Calculated properties

HF₂⁻-mediated Ge–O cleavage of Ge(OH)₃-OSiH₃, a cluster model of oxidized SiGe, in aqueous solution, associative attack at 1 molar etchant, with 3 more water molecules included explicitly
functional: PBE0-D3(BJ)/SMD//B3LYP-D4
remark: this method missed its lab check; the change with temperature is unreliable
log10 of the Eyring rate per bond in s⁻¹ (80 °C, 1 mol/L of etchant): 5.7

Ga-doped tetragonal (P42/nmc) Hf₀.₅Zr₀.₅O₂ with Ga on 6.25% of cation sites and compensating vacancies on 1.56% of O sites, coherent with the (001) plane of the polar phase at -2% biaxial strain, in its own most stable orientation, one SQS supercell (Hf₁₅Zr₁₅Ga₂O₆₃)
functional: GGA-PBEsol
remark: not checked against measurements; the tetragonal cell is distorted, and is tetragonal only on average
mean optical permittivity: 5.26

Si(100)-(2×1), with one OH and one H on each dimer, and every OH on the same side of the row, etch step (*Si)2(*SiH)Si(OH) + HF(g) → (*Si)2(*SiH)SiF + H2O(g) (HF replacing OH), 1.18 nm² cell
functional: transition-state theory on r2SCAN+rVV10
remark: this method missed its lab check on barriers
log10 of the rate of crossing the barrier in s⁻¹ (from the gas at 1 Torr, per free site, 250 °C): 0.4
log10 of the rate of crossing the barrier in s⁻¹ (from the gas at 1 Torr, per free site, 600 °C): 1.0
log10 of the rate constant of crossing the barrier in s⁻¹ (from the adsorbed state, 25 °C): -2.2
log10 of the rate constant of crossing the barrier in s⁻¹ (from the adsorbed state, 250 °C): 3.9
log10 of the rate constant of crossing the barrier in s⁻¹ (from the adsorbed state, 600 °C): 7.1

free-standing cubic (P-43m) HfO₂(111) slab with 5 cation layers, at +3% biaxial strain, bare, held to its symmetry
functional: r2SCAN+rVV10
remark: this method missed its lab check; keeps its phase only while its symmetry is held
change from the bulk in the spacing between cation layers 1 and 2 (counted from the polarization's positive face): -1.4 %
change from the bulk in the spacing between cation layers 2 and 3 (counted from the polarization's positive face): 0.1 %
change from the bulk in the spacing between cation layers 3 and 4 (counted from the polarization's positive face): 0.0 %
change from the bulk in the spacing between cation layers 4 and 5 (counted from the polarization's positive face): -1.5 %

dissociation of adsorbed CH₃O into adsorbed HCHO and adsorbed H on the Ru/Si-terminated (110) surface of CsCl-type RuSi
functional: RPBE//rev-vdW-DF2
activation barrier from the adsorbed reactant: 1.26 eV

β-Si3N4(0001) with 6.0 NH2 and 6.0 NH per nm², reaction N-H* + Si(nPr)Cl3 → N-Si(nPr)Cl2* + HCl (first ligand exchange), 1.50 nm² cell
functional: ωB97M-V//r2SCAN+rVV10 with a CCSD(T) cluster correction
remark: r2SCAN+rVV10 missed its lab check on barriers; other bonds change too
reverse barrier (from the adsorbed products): 1.14 eV
overall barrier (largest rise from any state to a later one, desorption included): 0.86 eV

the aqueous cleavage of the Sc-O bond of Sc(OH)F(H2O)-OSc(OH)2(H2O) (a cluster model of Sc2O3) by acid hydrolysis with H3O⁺, 3 further explicit waters, etchant at 1 mol/L, hydrolysis
functional: ωB97M-V/SMD//B3LYP-D4
remark: this method missed its lab check; the metal has fewer neighbors than in many solids, so may react far more easily than its film; the metal may hold too few waters; ωB97M-V's barriers on metals are below measured ones; forms with a further bridge, which can be much lower, were left out
gas-phase electronic part of the Gibbs energy barrier at 25 °C: 48.1 kJ/mol
continuum solvation part of the Gibbs energy barrier at 25 °C: 2.5 kJ/mol
zero-point part of the Gibbs energy barrier at 25 °C: 4.1 kJ/mol
thermal enthalpy part of the Gibbs energy barrier at 25 °C: -5.6 kJ/mol
entropic (-TΔS) part of the Gibbs energy barrier at 25 °C: 11.1 kJ/mol

amorphous-phase InGaZnO₄, O atom (bonded to 1 In and 3 Zn; 3.93 Å from the defect) at interstitial H (charge +1; as a hydroxyl; nearest metals Ga at 2.5 Å, Zn at 2.5 Å, Zn at 2.7 Å, Ga at 2.8 Å and Ga at 3.0 Å)
functional: r²SCAN
remark: such values missed their lab check; a learned potential made the glass; includes a lasting rearrangement of the glass
quadrupole coupling C_Q of ¹⁷O: 3.23 MHz
field-gradient asymmetry η: 0.34